We ran crystal optics for second-harmonic generation (r2SCAN's bands, shifted to HSE06's gap) on HfNa3NbO12Si3 (Cc) (wavelength: 1064) and found that its refractive-index anisotropy at 1064 nm is 0.022 and its minimum phase-matchable second-harmonic wavelength λ_SH is 647 nm.